Calculated properties

Task: estimate the hybrid DFT (HSE06) result for the Sc₂PdCu(110) surface [P4/mmm] (4.6 Å thick film).
Answer: electronic density of states near the Fermi level (within about 0.2 eV) 0.640 states/eV per atom

Task: estimate the DFT (LDA) result for the (10-10) surface of UPtIn [P-62m] (6.3 Å film).
Answer: electronic density of states near the Fermi level (within about 0.2 eV) 3.287 states/eV per atom, spin polarisation in the vicinity of the Fermi level 69.25 % and maximum local spin moment 2.321 μ_B